Formula, Space group, System, Method, Remark, Result, experiment
Mo3 S5 Se3 V1, P3m1, "neutral vanadium-on-Mo antisite defect (site 2 of 3), 36-atom cell", r2SCAN+D3(BJ), -, mean outward shift of the defect site's first shell of neighbours -0.055 Å; largest shift of a host atom 0.067 Å, -
Mg2 O7 Sr1 Ti2, Imm2, "neutral O self-interstitial, 24-atom cell, from the pure elements", DFT (r2SCAN), -, formation energy 1.44 eV, -
Zr4RuRh, P4/mmm, "(101) surface, 9.4 Å film", DFT (PBEsol), -, density of states within about 0.2 eV of the Fermi level 0.841 states/eV per atom, -
Cu1 In2 Pd9, P4/mmm, "neutral Pd vacancy (site 1 of 4), 24-atom cell", DFT-LDA, -, density of states within about 0.4 eV of the Fermi level 0.822 states/eV per atom, -
As1 Co1 O4, C2/m, "two-dimensional crystal, 2 layers", r2SCAN+D3(BJ), -, electron affinity 5.73 eV, -
K1 Na2 Sb1(110) surface, Fm-3m, 5.4 Å film, LDA (VWN), doubtful: it includes the strain energy of another functional's geometry, surface energy 0.33 J/m2, -
P3 Sc4 Te1, P6_3/mmc, "P-site Se (site 1 of 2), 1 in 18", DFT (r2SCAN), -, density of states within about 0.4 eV of the Fermi level 0.301 states/eV per atom, -
In3 Ni2, P-3m1, "Ni-site Li, 1 in 12", HSE12s, -, density of states within about 0.4 eV of the Fermi level 0.259 states/eV per atom, -
Al1 In1 Sc1 Y1(110) surface, F-43m, 12.5 Å film, DFT (r2SCAN), -, computed band gap 0.00 eV, -
Al1 Ge2 In1 Sr1, P3m1, -, DFT (r2SCAN), -, lattice constant a 4.372 Å; lattice constant c 7.555 Å; density 4.974 g/cm³; mean distance to the nearest neighbour 2.760 Å; shortest distance between two atoms 2.647 Å, -
Ni1 Rh1 Sc1 Zn1, F-43m, "neutral Sc-on-Zn antisite defect, 32-atom cell, from the pure elements", TM, doubtful: it includes the strain energy of another functional's geometry, formation energy -0.06 eV, -
F6 Ga1 Ni1, R-3, "Ga-site Ge, 1 in 4", DFT (PBEsol), -, lattice constant a 4.900 Å; lattice constant c 13.04 Å; mean distance from the doped site to its 6 nearest neighbours 1.814 Å; change in volume per atom 1.043 %, -
Hf2 S1 Te3, Pm, "Te-site As (site 2 of 3), 1 in 12", rVV10, -, density of states within about 0.4 eV of the Fermi level 0.243 states/eV per atom, -
Hf6 N5(110) surface, C2/m, 4.6 Å film, DFT (r2SCAN), -, mean distance to the nearest neighbour 2.125 Å; distance between the film's outermost nuclei 3.513 Å; shortest distance between two atoms 2.084 Å, -
Ni1 Rh1 Ta1 Zn1(100) surface, I-4m2, 5.8 Å film, r2SCAN+rVV10, -, surface energy 2.77 J/m2, -
2H-molybdenum diselenide, P6_3/mmc, "Mo-site vanadium, 25% V", rVV10, -, computed gap between filled and empty levels 0.000 eV, -
Nb2Mo2S7Se, P3m1, "Br substituting for S (site 1 of 7), 1 in 21", BEEF-vdW, doubtful: it includes the strain energy of another functional's geometry, substitution energy -0.21 eV, -
La2 Se5 Sn1(100) surface, Pbam, 12.1 Å film, DFT-LDA, doubtful, work function 5.53 eV, -
InGa2As3, C2221, "(110) surface, 11.0 Å film", hybrid DFT (HSE06), -, ionization energy 4.89 eV, -
Sc2IrPt, Cmmm, "neutral Pt vacancy, 32-atom cell, from the pure elements", hybrid DFT (HSE06), doubtful: it includes the strain energy of another functional's geometry, formation energy 2.02 eV, -
Mg2FeTaO6, R3, -, DFT (r2SCAN), not the ground state, computed widest gap near the Fermi level 1.890 eV; computed gap between filled and empty levels 1.890 eV, -
Ni3In, I4/mmm, -, vdW-DF-C09, "doubtful: the average over energy may be far from the value at the Fermi level itself, and can even change the other way", density of states within about 0.2 eV of the Fermi level 1.391 states/eV per atom, -
I3 Nb1 Se1, C2/c, "Se-site Sb, 1 in 8", DFT-LDA, -, net spin moment of the cell 1 μB; largest spin moment on one atom 0.227 μB, -
Mo2 N6 Ti1 Zr3(110) surface, C2/m, 8.9 Å film, DFT (PBEsol), -, surface energy 1.64 J/m2, -
Mg1 S2 Zn1(110) surface, I-42d, 9.8 Å film, HISS, -, computed band gap 4.53 eV, -
Al5 Ni1 Pt3, P3m1, -, LDA (VWN), -, density of states within about 0.4 eV of the Fermi level 0.527 states/eV per atom, -
Ag1 Cd2 Ga1 Se4, Fmm2, -, DFT (r2SCAN), -, computed band gap 0.86 eV, "Ag1 Cd2 Ga1 Se4 (phase not stated): band gap 1.7 eV (293 K, approximate value)"
rock-salt hafnium carbide, Fm-3m, "Hf-site Sn, 1 in 16", DFT (r2SCAN), -, density of states within about 0.4 eV of the Fermi level 0.128 states/eV per atom, -
C2 Nb3 Ta1, Pmn2_1, -, SG4, doubtful: it includes the strain energy of another functional's geometry, formation energy -0.61 eV/atom, -
O5 Rh1 W1, Pmma, -, DFT (PBEsol), doubtful, formation energy -1.46 eV/atom, -
Au3 Mg1 Pd3, P6_3/m, "Pd-site Cd, 1 in 12", DFT (r2SCAN), -, substitution energy -0.15 eV, -
F6 Nb1 Zn1(11-20) surface, R-3, 10.5 Å film, DFT (r2SCAN), doubtful: the gap is so narrow that the bands may be crossed or inverted, computed smallest direct gap 0.099 eV, -